Computed values

With rev-vdW-DF2, we obtain for the adsorbed acetylacetonato complex AlH<sub>2</sub>(acac) on Rh(111) (acac: acetylacetonate) (remark: this method missed its lab check on binding energies; some starts fell apart, so it may be short-lived) a harmonic-oscillator adsorption free energy at 10 Pa, 200 °C of -1.18 eV, a harmonic-oscillator adsorption free energy at 10 Pa, 300 °C of -0.87 eV and a harmonic-oscillator adsorption free energy at 10 Pa, 400 °C of -0.57 eV.
With PBEsol, we obtain for the vacancy–Al complex (VGa–AlGa) in beta-gallium oxide in No. 12 (at the lowest point of the migration energy curve) (remark: depends on the cell's size; a rival form or path lies close; not checked against measurements) a lowest principal value of the elastic dipole tensor for q = -3, E<sub>F</sub> = E<sub>VBM</sub> (positive = expansive) of -9.5 eV, a middle principal elastic dipole moment at charge -3, Fermi level at VBM (sign convention: positive expands the crystal) of 4.7 eV and a maximum principal elastic dipole, charge -3, E<sub>F</sub> − E<sub>VBM</sub> = 0 (positive for expansion) of 7.0 eV.